First-principles data

formula; case; theory; remark; forward activation barrier from the adsorbed reactant [eV]; saddle-point energy with respect to the gaseous reactant [eV]
reaction chd* → cyclo[CH2CHCHCHCHCH]* + H* on Ir(111) precovered with 3.1 acac per nm²; 1.61 nm² cell, acac: acetylacetonate, chd: 1,3-cyclohexadiene; rev-vdW-DF2; "this method missed its lab check on clean surfaces' barriers; the layer has a lower arrangement that the search missed; the layer rearranges into a higher form than its reference, and a lower one may exist; the search may have missed a lower arrangement of the layer"; 0.88; 0.48